r2SCAN ΔSCF on r2SCAN+rVV10 geometries gives a surface Ni atom (bonded to H and 5 Si, and to Si of the adsorbate; 0.2 Å above the adsorbate-free surface's top heavy atom) beside intact adsorbed trisilylamine on bare NiSi(010), in the setting Pnma, whose b is the shortest axis (coverage 0.89 per nm²) (remark: its lab check passed, but had no case like this; the thin slab distorts; the surface is metastable, as it has a lower form; partly dissociated, with a bond stretched by over 18%; its calibration, in a metal, may not carry over; at best metastable, as a reacted form is lower) a core-level Ni 2p3/2 binding energy (from the Fermi level, calibrated to one measured line) of 853.16 eV.